{"compound": "2L In₂S₃ (α-In₂Se₃ type, fourfold sides outward, AbBcA BaCcB)", "system": "ε_biaxial = +2%, registry given bottom first, anions in caps", "method": "optB86b-vdW", "remark": "not checked against measurements", "interlayer spacing d (between the facing atomic planes) [Å]": 2.843, "electrostatic potential jump from the vacuum below to the vacuum above [mV]": 3.0, "interlayer C-mode frequency (rigid-layer approximation) [1/cm]": 16.6, "rigid-layer breathing mode frequency [1/cm]": 26.5, "site-averaged interlayer electrostatic potential difference φ_upper − φ_lower [mV]": 3.0}
{"compound": "parallel-aligned CdCl₂ homobilayer with AbC/AbC registry", "system": "bottom-up stacking notation, uppercase anions", "method": "optB86b-vdW", "remark": "not checked against measurements", "interlayer spacing d (between the facing atomic planes) [Å]": 2.950, "interlayer C-mode frequency (rigid-layer approximation) [1/cm]": 16.7, "rigid-layer breathing mode frequency [1/cm]": 31.6}
{"compound": "a bilayer of GaSe-type Ga2SSe (S-Ga-Ga-Se from the bottom) on GaSe in AbbA BccB stacking", "system": "sites lettered from the bottom, anions in capitals, strained to a common lattice", "method": "optB86b-vdW", "remark": "not checked against measurements; sensitive to the choice of valence shells", "interlayer spacing d (between the facing atomic planes) [Å]": 3.151}
{"compound": "bilayer of GaSe-type GaInS2 (S-In-Ga-S from the bottom) on SnS2 in AbC AbbA stacking", "system": "stacking sequence read from the bottom up, capital letters denote anions, lattice-matched by strain", "method": "rev-vdW-DF2", "remark": "not checked against measurements", "interlayer spacing d (between the facing atomic planes) [Å]": 2.954, "electrostatic potential jump from the vacuum below to the vacuum above [mV]": 397.8, "interlayer C-mode frequency (rigid-layer approximation) [1/cm]": 17.7, "rigid-layer breathing mode frequency [1/cm]": 29.4}
{"compound": "bilayer of α-In2Se3-type Ga2Te3 (fourfold side down) on α-In2Se3-type Ga2Te3 (fourfold side up) in AcBbA BaAcB stacking", "system": "bottom-up stacking notation, uppercase anions", "method": "LDA", "remark": "not checked against measurements; rough, as the gap is nearly or fully closed; a layer's own planes slip at some shifts, so it may keep its form only by symmetry", "interlayer spacing d (between the facing atomic planes) [Å]": 3.302, "interlayer C-mode frequency (rigid-layer approximation) [1/cm]": 11.5, "rigid-layer breathing mode frequency [1/cm]": 20.7}
{"compound": "bilayer PbBr₂ in the CdI₂ structure, parallel, AbC AbC stacked", "system": "bottom-up stacking notation, uppercase anions", "method": "r²SCAN+rVV10", "interlayer spacing d (between the facing atomic planes) [Å]": 2.987, "interlayer C-mode frequency (rigid-layer approximation) [1/cm]": 12.9, "rigid-layer breathing mode frequency [1/cm]": 21.9}
{"compound": "monolayer GaS on a polar monolayer of CuBiP2S6", "system": "√3×√3 on 1×1 cells, rotated by 30°, the polar layer strained to fit, the polar layer's dipole away from GaS, which lies on its side without the Cu", "method": "optB86b-vdW", "remark": "not checked against measurements", "interlayer spacing d (between the facing atomic planes) [Å]": 3.120, "change in electrostatic potential from the vacuum below to the vacuum above [V]": -0.281}
{"compound": "bilayer of GaSe-type GaInS2 (S-In-Ga-S from the bottom) on HfSe2 in AbC AbbA stacking", "system": "stacking sequence read from the bottom up, capital letters denote anions, lattice-matched by strain", "method": "LDA", "remark": "not checked against measurements", "interlayer spacing d (between the facing atomic planes) [Å]": 2.829, "electrostatic potential jump from the vacuum below to the vacuum above [mV]": 373.0, "interlayer C-mode frequency (rigid-layer approximation) [1/cm]": 17.1, "rigid-layer breathing mode frequency [1/cm]": 29.9}
{"compound": "an antiparallel bilayer of MgCl2 on PtSe2 in AbC AcB stacking", "system": "sites lettered from the bottom, anions in capitals, strained to a common lattice", "method": "r²SCAN+rVV10", "remark": "not checked against measurements", "interlayer spacing d (between the facing atomic planes) [Å]": 3.212, "electrostatic potential jump from the vacuum below to the vacuum above [mV]": 174.7, "interlayer C-mode frequency (rigid-layer approximation) [1/cm]": 17.0, "rigid-layer breathing mode frequency [1/cm]": 32.8, "electron transfer from the bottom layer to the top layer [×10¹² cm⁻²]": -4.43}
{"compound": "bilayer of GaSe-type Ga2SSe (Se-Ga-Ga-S from the bottom) on GaS in AbbA BccB stacking", "system": "stacking sequence read from the bottom up, capital letters denote anions, lattice-matched by strain", "method": "LDA", "remark": "not checked against measurements", "interlayer spacing d (between the facing atomic planes) [Å]": 3.104, "electrostatic potential jump from the vacuum below to the vacuum above [mV]": -219.3, "interlayer C-mode frequency (rigid-layer approximation) [1/cm]": 14.8, "rigid-layer breathing mode frequency [1/cm]": 27.9}
{"compound": "bilayer of H-MoSTe (Te-Mo-S from the bottom) on MoSe₂ in AbA BcB stacking", "system": "stacking sequence read from the bottom up, capital letters denote anions, lattice-matched by strain", "method": "rev-vdW-DF2", "remark": "not checked against measurements; sensitive to the choice of valence shells", "interlayer spacing d (between the facing atomic planes) [Å]": 3.389}
{"compound": "PtSSe (Se-Pt-S from the bottom) on HfS₂ bilayer in AbC AbC stacking", "system": "stacking sequence read from the bottom up, capital letters denote anions, lattice-matched by strain", "method": "optB86b-vdW", "remark": "not checked against measurements; sensitive to the choice of valence shells", "interlayer spacing d (between the facing atomic planes) [Å]": 2.967}
{"compound": "parallel bilayer of GaSe-type AlS on PtS₂ in AbC AbbA stacking", "system": "stacking sequence read from the bottom up, capital letters denote anions, lattice-matched by strain", "method": "optB86b-vdW", "remark": "not checked against measurements", "interlayer spacing d (between the facing atomic planes) [Å]": 2.999, "electrostatic potential jump from the vacuum below to the vacuum above [mV]": 260.9, "interlayer C-mode frequency (rigid-layer approximation) [1/cm]": 21.2, "rigid-layer breathing mode frequency [1/cm]": 33.4}
{"compound": "bilayer of GaSe-type GaInS2 (S-In-Ga-S from the bottom) on PtSe2 in AbC AbbA stacking", "system": "stacking sequence read from the bottom up, capital letters denote anions, lattice-matched by strain", "method": "r²SCAN+rVV10", "remark": "not checked against measurements", "interlayer spacing d (between the facing atomic planes) [Å]": 3.062, "electrostatic potential jump from the vacuum below to the vacuum above [mV]": 505.9, "interlayer C-mode frequency (rigid-layer approximation) [1/cm]": 14.6, "rigid-layer breathing mode frequency [1/cm]": 24.0, "electron transfer from the bottom layer to the top layer [×10¹² cm⁻²]": -2.49}
{"compound": "bilayer of GaSe-type GaInSe2 (Se-Ga-In-Se from the bottom) on GaSe-type GaInSe2 (Se-In-Ga-Se from the bottom) in AbbA BccB stacking", "system": "bottom-up stacking notation, uppercase anions", "method": "rev-vdW-DF2", "remark": "not checked against measurements; sensitive to the choice of valence shells", "interlayer spacing d (between the facing atomic planes) [Å]": 3.129}
{"compound": "parallel bilayer of H-WTe2 on PtS2 in AbC AbA stacking", "system": "stacking sequence read from the bottom up, capital letters denote anions, lattice-matched by strain", "method": "r²SCAN+rVV10", "remark": "not checked against measurements", "interlayer spacing d (between the facing atomic planes) [Å]": 3.261, "electrostatic potential jump from the vacuum below to the vacuum above [mV]": 338.2, "interlayer C-mode frequency (rigid-layer approximation) [1/cm]": 13.9, "rigid-layer breathing mode frequency [1/cm]": 22.7, "electron transfer from the bottom layer to the top layer [×10¹² cm⁻²]": -10.32}
{"compound": "a bilayer of ZrSSe (S-Zr-Se from the bottom) on PtSe2 in AbC AbC stacking", "system": "sites lettered from the bottom, anions in capitals, strained to a common lattice", "method": "rev-vdW-DF2", "remark": "not checked against measurements; sensitive to the choice of valence shells", "interlayer spacing d (between the facing atomic planes) [Å]": 2.875}
{"compound": "0°-aligned CdCl₂-on-HfSe₂ heterobilayer in the AbC AbC registry", "system": "stacking sequence read from the bottom up, capital letters denote anions, lattice-matched by strain", "method": "LDA", "remark": "not checked against measurements", "interlayer spacing d (between the facing atomic planes) [Å]": 2.906, "electrostatic potential jump from the vacuum below to the vacuum above [mV]": 87.2, "interlayer C-mode frequency (rigid-layer approximation) [1/cm]": 16.1, "rigid-layer breathing mode frequency [1/cm]": 30.7}
{"compound": "bilayer of ZrSSe (S-Zr-Se from the bottom) on ZrSSe (Se-Zr-S from the bottom) in AcB CaB stacking", "system": "bottom-up stacking notation, uppercase anions", "method": "optB86b-vdW", "remark": "not checked against measurements; sensitive to the choice of valence shells", "interlayer spacing d (between the facing atomic planes) [Å]": 2.996}
{"compound": "a parallel bilayer of GaSe in AbbA BccB stacking", "system": "at -2% biaxial strain, sites lettered from the bottom, anions in capitals", "method": "rev-vdW-DF2", "remark": "not checked against measurements; sensitive to the choice of valence shells", "interlayer spacing d (between the facing atomic planes) [Å]": 3.249}
{"compound": "bilayer of MoSiGeN4 (N-Ge-N-Mo-N-Si-N from the bottom) on MoSiGeN4 (N-Si-N-Mo-N-Ge-N from the bottom) in AbBcBbA BaAcAaB stacking", "system": "bottom-up stacking notation, uppercase anions", "method": "r²SCAN+rVV10", "remark": "not checked against measurements", "interlayer spacing d (between the facing atomic planes) [Å]": 2.778, "interlayer C-mode frequency (rigid-layer approximation) [1/cm]": 23.0, "rigid-layer breathing mode frequency [1/cm]": 34.8}
{"compound": "2L Al₂Te₃ (α-In₂Se₃ type, fourfold sides inward, AcBbA BcCaB)", "system": "bottom-up stacking notation, uppercase anions", "method": "r²SCAN+rVV10", "remark": "not checked against measurements", "interlayer spacing d (between the facing atomic planes) [Å]": 3.604, "electrostatic potential jump from the vacuum below to the vacuum above [mV]": -12.0, "interlayer C-mode frequency (rigid-layer approximation) [1/cm]": 11.0, "rigid-layer breathing mode frequency [1/cm]": 20.1, "site-averaged interlayer electrostatic potential difference φ_upper − φ_lower [mV]": -15.4, "electron transfer from the bottom layer to the top layer [×10¹² cm⁻²]": 0.53}
{"compound": "bilayer of GaSe-type Ga2SSe (Se-Ga-Ga-S from the bottom) on PtSe2 in AbC AccA stacking", "system": "stacking sequence read from the bottom up, capital letters denote anions, lattice-matched by strain", "method": "r²SCAN+rVV10", "remark": "not checked against measurements", "interlayer spacing d (between the facing atomic planes) [Å]": 3.209, "electrostatic potential jump from the vacuum below to the vacuum above [mV]": -16.1, "interlayer C-mode frequency (rigid-layer approximation) [1/cm]": 14.1, "rigid-layer breathing mode frequency [1/cm]": 24.6, "electron transfer from the bottom layer to the top layer [×10¹² cm⁻²]": -5.74}
{"compound": "bilayer ZnCl₂ in the CdI₂ structure, parallel, AbC AbC stacked", "system": "bottom-up stacking notation, uppercase anions", "method": "LDA", "remark": "not checked against measurements", "interlayer spacing d (between the facing atomic planes) [Å]": 2.992, "interlayer C-mode frequency (rigid-layer approximation) [1/cm]": 16.6, "rigid-layer breathing mode frequency [1/cm]": 34.7}
{"compound": "bilayer WSSe with the Se–Se interface (S–W–Se/Se–W–S) and AbA BcB stacking", "system": "ε_biaxial = -4%, registry given bottom first, anions in caps", "method": "LDA", "remark": "not checked against measurements", "interlayer spacing d (between the facing atomic planes) [Å]": 3.211, "electrostatic potential jump from the vacuum below to the vacuum above [mV]": -27.1, "interlayer C-mode frequency (rigid-layer approximation) [1/cm]": 15.4, "rigid-layer breathing mode frequency [1/cm]": 25.3, "VB splitting at K (top two bands) [meV]": 39, "site-averaged interlayer electrostatic potential difference φ_upper − φ_lower [mV]": -23.2}